Simulation summary

crystal; space group; method; N(E) within ~0.2 eV of EF [states/eV per atom]; Hill shear modulus [GPa]; Hill-averaged Young's modulus [GPa]; c11 [GPa]; c12 [GPa]; c13 [GPa]
BaZrIr; P4/nmm; PBEsol; 0.967; 18.28; 48.92; 116.4; 52.88; 38.73